Task: estimate the r²SCAN result for TaZrW2C4 (P2/m).
Answer: Debye characteristic temperature from elastic data 605.3 K

Task: estimate the r²SCAN result for Sc₂ZrPd (P4/mmm, No. 123).
Answer: Debye characteristic temperature from elastic data 317.2 K

Q: What does r²SCAN give for AgGaClBr₃ (P1, No. 1)?
A: The Debye characteristic temperature from elastic data is 98.64 K.

Task: estimate the PBEsol result for Ta₄NbV₃Fe₄ (P2/m, No. 10).
Answer: Debye characteristic temperature from elastic data 361.6 K

Q: What does r2SCAN+D3(BJ) give for Zr₂S₃Se (Fmm2, No. 42)?
A: The Debye characteristic temperature from elastic data is 296.2 K.

Q: What does PBEsol give for TiNi₂Zn (P4/mmm, No. 123)?
A: The Debye characteristic temperature from elastic data is 378.3 K.

Q: What does PBEsol give for PtZn₇Ni (Fmm2, No. 42)?
A: The Debye characteristic temperature from elastic data is 282.6 K.

Q: What does r²SCAN give for GaAl4PAs4 (Imm2) (on the lattice of InAl4PAs4)?
A: The Debye characteristic temperature from elastic data is 409.3 K.

Task: estimate the PET-OMAD-S (machine-learned potential) result for ScAuGa (P-62m, No. 189).
Answer: Debye characteristic temperature from elastic data 284.1 K

Task: estimate the r²SCAN result for K₂InH₅ (P4/mmm, No. 123).
Answer: Debye characteristic temperature from elastic data 273.6 K

Q: What does B3PW91 give for rock-salt SrO (Fm-3m)?
A: The Debye characteristic temperature from elastic data is 439.1 K.
Measurements on SrO (Fm-3m) find a Debye temperature of 438.5 K (rock salt, 296 K, from elastic constants, Hill average of single-crystal elastic constants, ultrasonic pulse).

Q: What does r²SCAN give for CaGa (Pnma)?
A: The Debye characteristic temperature from elastic data is 315.2 K.